- MnCdC2O6 [R-3], on the lattice of MnFeC2O6: r²SCAN+rVV10 highest spin moment of any atom 4.100 μB
- Li3Cr2FeO6 [C2/m]: DFT-r2SCAN highest spin moment of any atom 4.080 μB
- RbVF3 [P63/mmc]: DFT-PBEsol (remark: doubtful: it relaxed to a cell whose proportions differ from the given one's by over 8%) highest spin moment of any atom 2.179 μB
- KNaMnO3 [Cmcm]: PBE+U highest spin moment of any atom 2.970 μB
- Na2CuF4 [P21/c]: PBE+D3(BJ) highest spin moment of any atom 0.674 μB
- NaLi2VO4 [Pmn21]: DFT-r2SCAN highest spin moment of any atom 0.000 μB
- G-phase Hf6Co16Si7: DFT-PBE highest spin moment of any atom 0.000 μB
- NiZnSn2O6 [R3]: DFT-r2SCAN highest spin moment of any atom 1.690 μB
- VTe2, sheet, on the lattice of MoTe2: DFT-HSE06 highest spin moment of any atom 1.351 μB
- Sr2FeTeO6 [I4/m]: DFT-r2SCAN highest spin moment of any atom 3.667 μB
- CoCl2, 2D sheet: revPBE highest spin moment of any atom 2.541 μB
- WNb2VO8 [Pm], +3% uniaxial strain along [100]: DFT-HSE06 highest spin moment of any atom 1.469 μB